Calculated properties

crystal & space group & theory & enthalpy of formation [eV per atom] \\
\hline
Hf$_{2}$TiCN & No. 160 & r²SCAN & -1.26 \\